{"compound": "Cs4Ag2TaSbTe8", "space_group": "C2", "method": "r²SCAN+rVV10", "formation energy [eV/atom]": -0.68}
{"compound": "V2O", "space_group": "P2_1/c", "system": "no spin", "method": "r2SCAN meta-GGA", "formation energy [eV/atom]": -1.39, "experimental value": "V2O (phase not stated): formation enthalpy -456 kJ/mol"}
{"compound": "CsScTe2", "space_group": "I4/mcm", "method": "r²SCAN+rVV10", "shear modulus [GPa]": 10, "Young's modulus [GPa]": 25}
{"compound": "Nb3Ag", "space_group": "Pm-3n", "system": "(100) surface plane", "method": "r2SCAN meta-GGA", "surface energy [J/m2]": 2.24}